formula  symmetry  case  method  remark  result
ordered Hf<sub>0.5</sub>Zr<sub>0.5</sub>O<sub>2</sub>  #11  (010) surface plane, 7.2 Å film  DFT-PBE  -  surface formation energy 0.92 J/m²
ordered SnSe<sub>1.25</sub>S<sub>0.75</sub>  #8  two-dimensional crystal, 2 layers  vdW-DF2  doubtful  valence band maximum below the vacuum level 6.32 eV
α-tin(II) oxide  #129  two-dimensional crystal, 4 layers  PBE+D3(BJ)  -  mean nearest-neighbour distance 2.243 Å; separation of the outermost nuclei along the surface normal 16.72 Å; average layer-to-layer distance 4.790 Å
Au<sub>5</sub>Pt<sub>6</sub>Zn  #187  silver substitutional on gold (site 2 of 3), 6.67% Ag  DFT-PBEsol  -  density of states N(E) averaged over approximately E<sub>F</sub> ± 0.4 eV 0.525 states/eV per atom
Cd<sub>2</sub>MgSeTe<sub>2</sub>  #156  (11-20) surface plane, 4.5 Å film  WC  -  valence band maximum below the vacuum level 5.76 eV
SiV2MoO10  P-4  -  PET-MAD-S 1.6+D3(BJ) (machine-learned potential)  -  K<sub>0</sub> 42 GPa
HSi<sub>3</sub>  -  two-dimensional crystal, with Br for the outermost H  TPSS  -  valence band maximum below the vacuum level 5.18 eV
ordered W<sub>0.5</sub>Mo<sub>0.5</sub>Si<sub>2</sub>  #123  -  PET-OMat-S (machine-learned potential)  -  ΔH<sub>f</sub> -0.41 eV/atom
elemental phosphorus  -  antimony substitutional in a sheet, 1 in 32  DFT (LDA)  doubtful  CBM depth below vacuum 4.70 eV
BC<sub>2</sub>Hg<sub>3</sub>Ru<sub>9</sub>  #164  -  DFT-PBEsol  -  density of states N(E) averaged over approximately E<sub>F</sub> ± 0.4 eV 1.165 states/eV per atom; spin polarization P close to the Fermi level -9.12 %; max. atomic spin moment m<sub>s</sub> 0.229 μB
CoGeNiSi  #25  -  SevenNet-0 (machine-learned potential)  doubtful: it relaxed to a cell whose proportions differ from the given one's by over 8%  ΔH<sub>f</sub> -0.33 eV/atom
Bi8TeSe3  P3m1  Sn substituting for Bi (site 6 of 8), 1 in 32  r²SCAN+D3(BJ)-ATM  doubtful: it includes the strain energy of another functional's geometry  energy of substitution 0.50 eV
ordered Ge<sub>0.5</sub>Si<sub>0.5</sub>O<sub>2</sub>  #20  (110) surface plane, 5.0 Å film  PBE0@PBE  -  calculated energy band gap 7.09 eV
Cs<sub>2</sub>I<sub>3</sub>Rb  #139  (110) surface plane, 15.1 Å film  PBE+D3  -  valence band maximum below the vacuum level 5.24 eV
ordered Hf<sub>0.75</sub>Ti<sub>0.25</sub>C  #65  neutral hafnium vacancy defect (site 1 of 2), 32-atom cell  BLYP  -  density of states N(E) averaged over approximately E<sub>F</sub> ± 0.4 eV 0.271 states/eV per atom
ordered Hf<sub>0.75</sub>Ti<sub>0.25</sub>N  #166  carbon substitutional on nitrogen (next to 6 Hf), 1 in 16  DFT-PBE  -  energy of substitution 1.17 eV